DFT results

We ran DFT-HSE06 on TeSe2 (Fdd2) and found that its theoretical E_g^dir is 1.240 eV.
We ran r2SCAN-L on Be2 Cd4 S1 Te5 (P3m1) and found that its theoretical E_g^dir is 0.870 eV.
We ran GW (G0W0 from HSE06) on Ga1 O1 P1 S3 (P1) (ε_[001] = +1.2%, uniaxial) and found that its theoretical E_g^dir is 5.299 eV.
When SrPb3S4 (R-3m) (-1% uniaxial strain along [1-100]) is calculated with DFT-PBEsol, the theoretical E_g^dir is 0.771 eV.